First-principles data

crystal & symmetry & system & functional & remark & result \\
\hline
monoclinic Ga$_2$O$_3$ & - & (Zn$_{Ga}$–Mg$_{Ga}$) defect complex, charge -1, spin 1/2, on the Ga site with 4 O at a mean 1.84 Å and the Ga site with 6 O at a mean 2.00 Å, about C1 symmetry, nucleus: Ga with 4 O at 1.81 to 1.88 Å, 1.88 Å from the atom with the most spin & DD-PBE0 on HSE06 geometries & the isotropic part lacks core polarization & isotropic ⁶⁹Ga hyperfine coupling a -77.6 MHz; axial ⁶⁹Ga hyperfine coupling b (A∥ = a + 2b) -1.35 MHz \\
Al$_3$Ru$_2$ & I4/mmm & vacancy-assisted Ni migration, on Al's site, paired with a vacancy of Al & PBEsol on r2SCAN geometries & not checked against measurements; a lower resting form in this method isn't counted; an upper bound; activation energies built on it missed their lab check & migration barrier (within the (001) plane) 0.87 eV; upper bound on the migration barrier (in all three dimensions) 2.48 eV; top of the highest hop in which the guest moves (above the lowest guest-vacancy pair) 0.45 eV \\
CO* → C* + O* step on the Si-terminated NiSi$_2$(111) surface at an Si precoverage of 15.6 atoms per nm² & - & 1.15 nm² cell & harmonic transition-state theory on r2SCAN+rVV10//rev-vdW-DF2 & the same calculation in rev-vdW-DF2 missed its lab check on clean surfaces' barriers; the barrier may be too high, as the path starts above the reactants' lowest state; the surface itself rearranges & log10 of the forward rate constant in s⁻¹ (200 °C) 0.3; log10 of the forward rate constant in s⁻¹ (300 °C) 1.9; log10 of the forward rate constant in s⁻¹ (400 °C) 3.0; log10 of the reaction probability per collision from the gas (300 °C) -11.0 \\
Si(OEt)4 adsorbed on a free monolayer of MoS2, with one top S in 16 missing & - & coverage 0.72 per nm², intact & r2SCAN+rVV10 & - & net Bader charge on the adsorbate -0.02 e; vacuum level shift on adsorption -0.21 eV \\
alpha-Al$_2$O$_3$ & R$\bar{3}$c & (N$_{O}$–Ge$_{Al}$) defect complex, charge +1, spin 1/2, about C1 symmetry, nucleus: Ge with 1 N at 1.85 Å and 5 O at 1.85 to 1.99 Å, part of the defect, 1.85 Å from the atom with the most spin & DD-PBE0 on HSE06 geometries & the isotropic part lacks core polarization & isotropic ⁷³Ge hyperfine coupling a 20.2 MHz; axial ⁷³Ge hyperfine coupling b (A∥ = a + 2b) 0.39 MHz \\
HfO$_2$(001) (monoclinic, hydroxylated, bridging OH at 7.6 nm⁻²) & - & N atom (in C3H8HfN; bonded to 2 C and Hf) of the adsorbed product of the step O-H* + (O)2Hf(NEtMe)2* → (O)3Hf(NEtMe)* + HNEtMe (earlier: Hf(NEtMe)4 binds at O-H and loses NEtMe as HNEtMe, then the grafted group loses NEtMe as HNEtMe to another O-H), coverage 0.95 per nm² & PBEsol ΔSCF on r2SCAN+rVV10 geometries & its lab check passed, but had no case like this; the product may have lower forms & core-level N 1s binding energy (from the vacuum level of the adsorbate-free surface, calibrated to one measured line) 402.86 eV \\
the aqueous cleavage of the Si-O bond of SiF3-OSi(OH)3 (a cluster model of SiO2) by water (helped by F⁻) & - & 3 further explicit waters, etchant at 1 mol/L, associative path & r2SCAN-D4/SMD//B3LYP-D4 & this method missed its lab check; in ωB97M-V/SMD it lies below a neighboring minimum, so is no barrier from that side & Gibbs energy of the fourth transition state relative to the separated reactants (Si-O breaks, 25 °C) -0.3 kJ/mol \\
Ir(111), with a quarter layer of O in fcc hollows (2×2) & - & N atom (in C3H9AlN; bonded to 3 C and Al) of reacted AlH3(NMe3) (split into C3H11AlN (on Ir and O) and H (on Ir)), coverage 0.98 per nm² & r2SCAN+rVV10 & other products may be lower & bond length N-C 1.49 Å; bond length N-Al 1.99 Å; height above the adsorbate-free surface's top heavy atom 2.6 Å \\
HfSiO4 & I41/amd & Ti on Hf's site next to a vacancy of O, charge 0, atom: Ti with 7 O at 2.02 to 2.24 Å, part of the defect & r2SCAN ΔSCF & such values missed their lab check, which had only other elements; less sure, as charge may have moved towards the hole & core-level Ti 2p binding-energy shift (relative to Ti on Hf's site at charge 0) -1.03 eV; final-state (screening) part of the Ti 2p shift (relative to Ti on Hf's site at charge 0) -0.36 eV \\
the aqueous cleavage of the Si-N bond of Si(OH)3-NH2 (a cluster model of silicon nitride) by NH3 & - & 3 further explicit waters, etchant at 1 mol/L, associative path & DLPNO-CCSD(T)/CBS//B3LYP-D4 plus ωB97M-V/SMD solvation & this method missed its lab check; ωB97M-V's Si-N barriers are far below those from measured etch rates & Gibbs energy barrier at 25 °C (largest rise from the reactants or any minimum reached first) 55.5 kJ/mol; log10 of the Eyring rate per bond in s⁻¹ (25 °C, 1 mol/L of etchant) 3.1 \\
GaN & - & (F$_{i}$–P$_{N}$) defect complex, net spin 0 μB at charge +3 and 1 μB at charge +2, in a metastable form at charge +3 & HSE & it has rearranged away from the named sites; one charge is never the lowest (negative U); such barriers missed their lab check, and real ones can be far lower & classical capture barrier from the configuration-coordinate curves (electron capture at charge +3) 1.89 eV; Marcus capture barrier (electron capture at charge +3) 2.27 eV; classical capture barrier from the configuration-coordinate curves (hole capture at charge +2) 0.07 eV; Marcus capture barrier (hole capture at charge +2) 0.07 eV \\
adsorbate-free Cu(111) & - & one impact of a neutral 50 eV Ar atom, incident at 30° from the normal, on a line that passes 0.53 Å from Cu at the top and 1.92 Å from Cu at the top, slab at 0 K, depths below the host's highest atom, negative above it & r2SCAN molecular dynamics & one trajectory, not a mean & gain in potential energy (at 0.8 fs) -0.03 eV; gain in potential energy (at 5 fs) -0.02 eV; gain in potential energy (at 9.2 fs) 0.11 eV; gain in potential energy (at 13.4 fs) 0.67 eV; gain in potential energy (at 17.6 fs) 2.59 eV; gain in potential energy (at 22.1 fs) 13.77 eV \\
amorphous Si2N2O with 1.7 NH2, 3.4 OH and 3.4 NH per nm² & - & N atom (bonded to 2 C and Hf; accepting an H bond from N; one of 4 alike) of intact adsorbed Hf(NMe2)4, coverage 0.85 per nm² & r2SCAN on r2SCAN+rVV10 geometries & one small patch, and a learned potential made the glass; the surface is metastable, as it has a lower form & Bader charge of N (ground state) -1.29 e; Bader charge of N (with the core hole, counting its charge) -1.21 e; adsorbate's gain of Bader electrons with the core hole (which overstates the charge transfer) 0.11; range of the initial-state N 1s shifts over the like atoms (highest less lowest) 0.46 eV \\
ZrO$_2$($\bar{1}$11) (monoclinic, hydroxylated, bridging OH at 4.5 nm⁻²) & - & surface O atom (bonded to H and Zr; accepting an H bond from S; 0.4 Å above the adsorbate-free surface's top heavy atom) beside intact adsorbed BuSH, coverage 0.75 per nm² & HSE06 ΔSCF on r2SCAN+rVV10 geometries & its lab check passed, but had no case like this; at best metastable, as a reacted form is lower; a bond of the surface opens & core-level O 1s binding energy (from the vacuum level of the adsorbate-free surface, calibrated to one measured line) 535.56 eV; core-level O 1s binding-energy shift (relative to the substrate's own line) 0.93 eV \\
MoP & P-6m2 & Mn migration by the vacancy mechanism, on P's site, paired with a vacancy of P & r²SCAN & not checked against measurements & solute-vacancy binding energy (positive if they attract) 0.01 eV \\
Hf$_{0.5}$Zr$_{0.5}$O$_2$ + 3.12 at.% Ba (cation basis), orthorhombic Pbca, antipolar, with 1.56% of O sites empty to balance the dopant charge & - & clamped to the polar phase's (111) plane at +3% biaxial strain, in its own lowest orientation, one quasi-random Zr16Hf15BaO63 cell & HSE06 on r2SCAN+rVV10 geometries & not checked against measurements & calculated band gap (counting any defect levels) 5.35 eV \\
ZrHfO$_4$ & Pc & (Y$_{Zr}$–F$_{O}$) defect complex, polar orthorhombic phase, Hf and Zr in alternate (001) planes, charge -1, spin 1/2, on the O site with 1 Hf and 2 Zr at a mean 2.11 Å, about C1 symmetry, nucleus: O with 2 Zr at 2.01 to 2.21 Å and 1 Hf at 2.08 Å, 2.21 Å from the atom with the most spin & PBEsol on HSE06 geometries & this charge is never the stable one & isotropic ¹⁷O hyperfine coupling a -3.30 MHz; axial ¹⁷O hyperfine coupling b (A∥ = a + 2b) -2.85 MHz; quadrupole coupling eQVzz/h of ¹⁷O 1.43 MHz; net spin on the atom (in its Voronoi cell) 0.048 electrons \\
reactant complex of the gas-phase protolysis Cu(iPr-amd) + (CH3)2NNH2 → Cu(CH3N(CH3)NH) + HiPr-amd & - & singlet; HiPr-amd: N,N'-diisopropylacetamidine, iPr-amd: N,N'-diisopropylacetamidinate & ωB97X-D3(BJ) & - & Cu-N distance (bond that the reaction breaks) 1.88 Å; Cu-N Mayer bond order (bond that the reaction breaks) 0.79; H-N distance (bond that the reaction breaks) 1.02 Å; H-N Mayer bond order (bond that the reaction breaks) 0.97; Cu-N distance (bond that the reaction forms) 1.97 Å; Cu-N Mayer bond order (bond that the reaction forms) 0.49 \\
a-InGaZnO (In:Ga:Zn = 2:3:1) & - & O atom (neighbours Ga at 1.86 Å (which has 4 O), Ga at 1.91 Å (4 O), In at 2.10 Å (5 O); 1.48 Å from the defect) at an O vacancy (charge +2; the missing O was bonded to 1 In and 2 Ga; nearest metals Ga at 1.9 Å, In at 2.0 Å, Ga at 2.2 Å, In at 2.9 Å and Ga at 3.6 Å), 1 eV broadening, energy scale calibrated to ZnO's measured peak & r2SCAN with a full core hole & not checked against measurements; a learned potential made the glass; includes a lasting rearrangement of the glass & peak cross-section of the O K-edge absorption (1st of 4 peaks) 0.99 Mb; peak cross-section of the O K-edge absorption (2nd of 4 peaks) 1.03 Mb; peak cross-section of the O K-edge absorption (3rd of 4 peaks) 0.57 Mb; peak cross-section of the O K-edge absorption (4th of 4 peaks) 0.39 Mb \\
clean anatase TiO$_2$(101) surface & - & reaction AlMe2* → AlMe* + Me* (further dissociation; following AlMe3 → AlMe2* + Me*; the grafted Al is bonded to two O of the surface), 1.16 nm² cell & r2SCAN+rVV10 & not checked against measurements & activation barrier 0.67 eV; reverse barrier 0.10 eV \\
bare molybdenum (110) substrate & - & band of the B-Cl stretch of Cl bonded to B and two Mo (mixed with the Mo-B stretch of B bonded to two Cl and three Mo; B-Cl stretch of Cl bonded to B and Mo; one mode per cell) at the reacting site after the step BCl3 → BCl2* + Cl*, 1.1 nm² cell & r2SCAN+rVV10 & not checked against measurements; the product may have lower forms & infrared intensity (per cell, field normal to the surface) 0.3 km/mol \\
the reaction Ru(C2H5)Cp(CO)2* → Ru(C2H4)Cp(CO)2* + H* on Ru(10-15) precovered with 11.8 H per nm² & - & 1.69 nm² cell & optB88-vdW//rev-vdW-DF2 & the same calculation in rev-vdW-DF2 missed its lab check on clean surfaces' barriers; the barrier may be too high, as the path starts above the reactants' lowest state & activation barrier from the adsorbed reactant 1.45 eV; energy of the transition state relative to the gas-phase reactant -0.45 eV \\
NbC & Fm$\bar{3}$m & vacancy-assisted Ir migration, on Nb's site, paired with a vacancy of Nb & RPBE on r2SCAN geometries & not checked against measurements; the ideal crystal is unstable in this method; activation energies built on it missed their lab check & migration barrier (in all three dimensions) 3.97 eV; top of the highest hop in which the guest moves (above the lowest guest-vacancy pair) 2.09 eV \\
ZnO(0001) (wurtzite, hydroxylated, 5.6 bridging OH/nm²) & - & surface O atom (bonded to H and Zn, and to Al of the adsorbate; 0.7 Å above the adsorbate-free surface's top heavy atom) beside reacted AlMe3 (split into C2H6Al (on O) and CH3 (on Zn)), coverage 0.92 per nm² & PBEsol ΔSCF on r2SCAN+rVV10 geometries & its lab check passed, but had no case like this; the slab has an unscreened polarization field; the slab's own field lowers the top's lines by roughly 0.2 eV against the substrate's; other products may be lower & core-level O 1s binding energy (from the vacuum level of the adsorbate-free surface, calibrated to one measured line) 535.25 eV; core-level O 1s binding-energy shift (relative to the substrate's own line) 1.72 eV \\